Computed values

Sr<sub>2</sub>Zn<sub>3</sub>Al intermetallic in #187 (-2% isotropic strain within the (11-20) plane) was studied in r2SCAN, where its atomic volume equals 25 A^3/atom.